First-principles data

HSE06 ΔSCF gives a Si atom (bonded to 1 H at 1.46 Å, 2 O at 1.62 to 1.76 Å and 1 Si at 2.31 Å; bonded to the added H; 0.2 Å into the Si from the interface) at interstitial H (charge +1; 0.5 Å into the amorphous SiO2 from the interface) in a stack of SiO2 on Si(001) under 1.5% biaxial compression (remark: atoms' shifts narrowly missed their lab check; one small model of the interface; includes a wider rearrangement of the stack; the frozen core made Si's shifts 12% too large in test molecules) a core-level Si 2p binding-energy shift (relative to the same atom without the defect) of 0.69 eV.